crystal & case & functional & remark & lowest Γ-point phonon frequency excluding acoustic modes (imaginary reported as negative) [cm^-1] \\
\hline
ilmenite TiNiO3 & ε_[1-100] = +3%, uniaxial & PET-OMat-S (machine-learned potential) & not the ground state & 177.2 \\